Computed values

r²SCAN ΔSCF on r²SCAN+rVV10 geometries predicts that an O atom (in CH4InO; bonded to H and In, and to Zn of the surface) of the adsorbed product of the step O-InMe2* + H2O → O-InMe(OH)* + CH4 (earlier: InMe3 binds at O-H and loses Me as CH4) on hydroxylated wurtzite ZnO(0001), with 5.6 bridging OH per nm² (coverage 0.92 per nm²) (remark: its lab check passed, but had no case like this; the slab has an unscreened polarization field; the product may have lower forms) has a final-state component of the O 1s CLS (referenced to the substrate line) of 1.04 eV.
PBEsol ΔSCF on HSE06 geometries predicts that an O atom (bonded to 3 Al at 1.86 to 1.91 Å; 2.4 Å from the defect's centre; 1.3 Å into the amorphous Al2O3 from the interface at the N face (000-1) of Al0.25Ga0.75N) at an O vacancy (charge +2; 3.2 Å into the amorphous Al2O3 from the interface at the N face (000-1) of Al0.25Ga0.75N) in a stack of Al2O3 on Al0.25Ga0.75N(0001) (remark: atoms' shifts narrowly missed their lab check; one small model of the interface; the glass has partly ordered; includes a wider rearrangement of the stack; atoms move off their sites) has a final-state (screening) contribution to the O 1s binding energy shift relative to the same atom in the defect-free structure of -0.04 eV.
PBEsol ΔSCF on HSE06 geometries predicts that an O atom (bonded to 1 Al at 1.76 Å, 1 Ga at 1.99 Å and 1 In at 2.26 Å; 2.7 Å from the defect's centre; 0.6 Å into the amorphous In3GaZn2O8 from the interface) at an O vacancy (charge 0; 2.8 Å into the amorphous In3GaZn2O8 from the interface) in a stack of bilayer of a-Al₂O₃ on top of a-In₃GaZn₂O₈ (remark: atoms' shifts narrowly missed their lab check; one small model of the interface; includes a wider rearrangement of the stack) has a final-state (screening) contribution to the O 1s binding energy shift relative to the same atom in the defect-free structure of -0.26 eV.
PBEsol ΔSCF on HSE06 geometries predicts that an O atom (bonded to 3 Si at 1.82 to 1.83 Å; 5.0 Å from the defect's centre; 3.3 Å into the amorphous SiO2 from the interface) at an O vacancy (charge +2; 0.5 Å into the monoclinic HfO2 from the interface) in a stack of HfO₂ (monoclinic, (001) orientation) on SiO₂ (amorphous) (remark: atoms' shifts narrowly missed their lab check; one small model of the interface; atoms move off their sites; includes this model's interface dipole) has a final-state contribution to the O 1s core-level shift relative to the average line inside defect-free monoclinic HfO₂ of 0.92 eV.
r²SCAN ΔSCF gives a silicon vacancy paired with a hydrogen interstitial (V_Si–Hᵢ) in low quartz (silicon dioxide) (charge -3, atom: O with 1 Si at 1.54 Å, 1.7 Å from the defect) (remark: such values missed their lab check) a final-state relaxation contribution to the O 1s BE shift from the perfect-lattice value of -0.58 eV.
PBEsol ΔSCF on HSE06 geometries gives an O atom (bonded to 2 Al at 1.70 to 1.77 Å with an angle of 133°; 2.2 Å from the defect's centre; 2.2 Å into the amorphous Al2O3 from the interface) at an O vacancy (charge 0; 0.4 Å into the amorphous Al2O3 from the interface) in a stack of bilayer of a-Al₂O₃ on top of a-InGaZnO₄ (remark: atoms' shifts narrowly missed their lab check; one small model of the interface; includes a wider rearrangement of the stack; the band offset between the layers probably has the wrong sign) a final-state contribution to the O 1s core-level shift relative to the mean line inside defect-free amorphous InGaZnO₄ of 0.88 eV.
PBEsol ΔSCF on HSE06 geometries gives an O atom (bonded to 3 Al at 1.68 to 1.98 Å; 2.6 Å from the defect's centre; 2.9 Å into the amorphous Al2O3 from the interface at the Ga face (0001) of GaN) at an O vacancy (charge +2; 4.8 Å into the amorphous Al2O3 from the interface at the Ga face (0001) of GaN) in a stack of Al2O3 on GaN(0001) (remark: atoms' shifts narrowly missed their lab check; one small model of the interface; the glass has partly ordered; includes a wider rearrangement of the stack) a final-state contribution to the O 1s core-level shift relative to the mean line inside defect-free amorphous Al₂O₃ of -0.08 eV.
PBEsol ΔSCF on HSE06 geometries predicts that an O atom (bonded to 1 Si at 1.59 Å and 1 In at 2.00 Å with an angle of 144°; 2.6 Å from the defect's centre; 1.1 Å into the amorphous SiO2 from the interface) at an O vacancy (charge +2; 1.3 Å into the amorphous InGaZnO4 from the interface) in a stack of bilayer of a-SiO₂ on top of a-InGaZnO₄ (remark: atoms' shifts narrowly missed their lab check; one small model of the interface; includes a wider rearrangement of the stack; atoms move off their sites) has a final-state (screening) contribution to the O 1s binding energy shift relative to the same atom in the defect-free structure of -0.10 eV.